{"formula": "OsTh2Te", "sg": "P63/mmc, No. 194", "xc": "r²SCAN+rVV10", "net spin moment [μB per atom]": 0.00}
{"formula": "AlSI", "sg": "Pca21", "xc": "rev-vdW-DF2", "net spin moment [μB per atom]": 0.00}
{"formula": "Fe9Hf2Th", "sg": "P63/mmc, No. 194", "xc": "r²SCAN", "net spin moment [μB per atom]": 1.55}
{"formula": "MoV2S6", "sg": "R-3m, No. 166", "xc": "r²SCAN+rVV10", "remark": "the magnetic order is undecided", "net spin moment [μB per atom]": 0.22}
{"formula": "AlGeBi", "sg": "I4/mmm, No. 139", "xc": "r²SCAN+rVV10", "net spin moment [μB per atom]": 0.00}
{"formula": "Mo2Sr2O5", "sg": "C2/c, No. 15", "xc": "r²SCAN", "net spin moment [μB per atom]": 0.00}
{"formula": "α-AgF2", "sg": "Pbca, No. 61", "xc": "r²SCAN", "net spin moment [μB per atom]": 0.00}
{"formula": "Ba5CAs2", "sg": "P21, No. 4", "xc": "r²SCAN", "net spin moment [μB per atom]": 0.00}
{"formula": "RuMnTc3V3", "sg": "R-3m, No. 166", "xc": "r²SCAN", "net spin moment [μB per atom]": 0.39}
{"formula": "Ga3Co7Cr4", "sg": "R-3m, No. 166", "xc": "r²SCAN", "remark": "the magnetic order is undecided", "net spin moment [μB per atom]": 0.87}
{"formula": "Ga3SbAs2", "sg": "C2221, No. 20", "xc": "r²SCAN+rVV10", "net spin moment [μB per atom]": 0.00}
{"formula": "CuO", "sg": "Pbam, No. 55", "xc": "r²SCAN+U", "net spin moment [μB per atom]": 0.00}
{"formula": "LaCdBiO", "sg": "P4/nmm", "xc": "r²SCAN", "net spin moment [μB per atom]": 0.00}
{"formula": "AlScSiO5", "sg": "P-1, No. 2", "xc": "r²SCAN+rVV10", "net spin moment [μB per atom]": 0.00}
{"formula": "WTaCaC", "sg": "P63mc, No. 186", "xc": "r²SCAN", "net spin moment [μB per atom]": 0.28}
{"formula": "YPtTiTe5", "sg": "P1", "xc": "r²SCAN+rVV10", "remark": "the magnetic order is undecided", "net spin moment [μB per atom]": 0.03}
{"formula": "AgAlTi2O6", "sg": "Immm", "xc": "r²SCAN", "net spin moment [μB per atom]": 0.00}
{"formula": "Li3CoH6", "sg": "C2/m", "xc": "r²SCAN", "net spin moment [μB per atom]": 0.00}
{"formula": "In2B", "sg": "P21/c", "xc": "r²SCAN", "net spin moment [μB per atom]": 0.00}
{"formula": "MgB2N2", "sg": "R-3m, No. 166", "xc": "r²SCAN", "net spin moment [μB per atom]": 0.00}
{"formula": "LiVO2", "sg": "C2/m", "xc": "r²SCAN+U", "remark": "the magnetic order is undecided", "net spin moment [μB per atom]": 0.00}
{"formula": "W2S5", "sg": "R-3m, No. 166", "xc": "r²SCAN+rVV10", "net spin moment [μB per atom]": 0.00}
{"formula": "TiMn3N3", "sg": "P4/mmm, No. 123", "xc": "r²SCAN", "net spin moment [μB per atom]": 0.56}
{"formula": "AlInTeS", "sg": "P3m1, No. 156", "xc": "optB86b-vdW", "net spin moment [μB per atom]": 0.00}
{"formula": "PtMgLa2Se5", "sg": "P21/c, No. 14", "xc": "r²SCAN+rVV10", "net spin moment [μB per atom]": 0.00}
{"formula": "Ca3Pm3TlCSbN", "sg": "P4mm", "xc": "r²SCAN", "remark": "4f moments left out", "net spin moment [μB per atom]": 0.00}
{"formula": "Co4TaGe4", "sg": "P21/m, No. 11", "xc": "r²SCAN", "net spin moment [μB per atom]": 0.00}
{"formula": "Bi2O3", "sg": "P3, No. 143", "xc": "r²SCAN", "net spin moment [μB per atom]": 0.00}
{"formula": "TiPdF6", "sg": "Fm-3m, No. 225", "xc": "r²SCAN", "net spin moment [μB per atom]": 0.00}
{"formula": "NbRh2NaO6", "sg": "P21/m, No. 11", "xc": "r²SCAN+rVV10", "net spin moment [μB per atom]": 0.00}
{"formula": "SnMnBi2S6", "sg": "C2/m, No. 12", "xc": "r²SCAN", "net spin moment [μB per atom]": 0.00}
{"formula": "Sc7As3S6", "sg": "P-31m, No. 162", "xc": "r²SCAN+rVV10", "net spin moment [μB per atom]": 0.00}